Computed values

Formula	System	Functional	Remark	Gallium-71 quadrupolar coupling C_Q [MHz]
In-Ga-Zn oxide (amorphous, 3:2:1 metal atomic ratio)	Ga atom (bonded to 4 O; 2.74 Å from the defect) at interstitial H (charge -1; as H on metal; nearest metals In at 1.8 Å, Zn at 2.1 Å, Ga at 2.7 Å, Zn at 3.1 Å and Ga at 3.5 Å)	LAK on r²SCAN geometries	such values missed their lab check; a learned potential made the glass; usually not the lowest form at this charge	19.1